{"compound": "Ga2SiTe", "space_group": "I-42d", "system": "interstitial Al", "method": "r²SCAN+rVV10", "change of the cell's net moment with one Al atom added [μB]": 0.00}
{"compound": "BaPd₂PbAs (114) surface", "space_group": "I4/mmm, tetragonal", "method": "r²SCAN", "surface energy [J/m2]": 0.6}
{"compound": "Sn₅Se₇ (102) surface", "space_group": "P2₁/m, monoclinic", "method": "r²SCAN", "surface energy [J/m2]": 0.1}
{"compound": "UZnGe₂", "space_group": "P4/mmm, tetragonal", "method": "r²SCAN", "density [g/cm³]": 9.80, "energy above competing phases [meV/atom]": -5, "cohesive energy [eV/atom]": 4.00, "states at Fermi level [per eV per atom]": 0.40}
{"compound": "P₄O₈", "space_group": "C2/c, monoclinic", "method": "r²SCAN+rVV10", "formation energy [eV/atom]": -1.9}
{"compound": "TiTaN₂ (110) surface", "space_group": "P4/mmm, tetragonal", "method": "r²SCAN", "adsorption energy of F by r2SCAN [eV]": -2.362}
{"compound": "periclase (MgO)", "method": "r²SCAN+U+rVV10", "net magnetic moment [μB/atom]": 0.0}
{"compound": "antiperovskite Ti₃InN", "method": "r²SCAN+rVV10", "largest atomic moment [μB]": 0.37, "magnetisation [T]": 0.00, "size of the spin polarisation at Fermi level [%]": 0.00, "lead of parallel spins over the best other order [meV per magnetic atom]": -7}